First-principles data

Ba₂In₃Ge (Pmm2) by r²SCAN => formation energy -0.60 eV atom⁻¹
RbLiP2O6 (Fdd2) by r²SCAN => formation energy -2.46 eV atom⁻¹
Ti₆AuGa (Pm3̄) by r²SCAN => formation energy -0.37 eV atom⁻¹
HoMoB₄ (Pbam) by r²SCAN => formation energy -0.70 eV atom⁻¹
Cs₃Mg₂HgCl₉ (P3̄m1) by r2SCAN+rVV10 => formation energy -2.05 eV atom⁻¹
Mg3InSn (P21/m) by r²SCAN => formation energy -0.06 eV atom⁻¹
Pd₃Zn (I4/mmm) by r²SCAN => formation energy -0.34 eV atom⁻¹
Cs₃Nb₂Br₉ (P6₃/mmc) by r2SCAN+rVV10 => formation energy -1.56 eV atom⁻¹
Pd4Te (P-421c) by r²SCAN => formation energy -0.20 eV atom⁻¹
Mg2Ir5SnSi2 (P4/mbm) by r²SCAN => formation energy -0.55 eV atom⁻¹
TiTa₃Se₆ (P6₃22) by r²SCAN => formation energy -1.06 eV atom⁻¹
Pu₃Br₇Cl (P3m1) by r2SCAN+rVV10 => formation energy -1.94 eV atom⁻¹
Ir₄Ga₃Al (P4/mmm) by r²SCAN => formation energy -0.58 eV atom⁻¹
Co₂AlGe₂ (P3̄m1) by r²SCAN => formation energy -0.17 eV atom⁻¹
Y(SeO3)F (P-1) by r²SCAN => formation energy -2.58 eV atom⁻¹
RaNb₂F₁₁ (Ibam) by r²SCAN => formation energy -3.50 eV atom⁻¹
DyIrSi₃ (I4mm) by r²SCAN => formation energy -0.83 eV atom⁻¹
Sc3Mg6Ag (P21/m) by r²SCAN => formation energy -0.05 eV atom⁻¹
NiRhIn₂ (P4/mmm) by r²SCAN => formation energy -0.30 eV atom⁻¹
Rb₂BiF₅ (Pnma) by r²SCAN => formation energy -2.83 eV atom⁻¹
Ni₅Si₃ (Cmmm) by r²SCAN => formation energy -0.46 eV atom⁻¹
ZrMnSb₂ (C2/m) by r²SCAN => formation energy -0.44 eV atom⁻¹
Na₂Ru(NO)(NO₂)₄(OH)·2H₂O (C2/m) by r²SCAN => formation energy -0.80 eV atom⁻¹
Pd3Au2Sn2 (C2/m) by r²SCAN => formation energy -0.30 eV atom⁻¹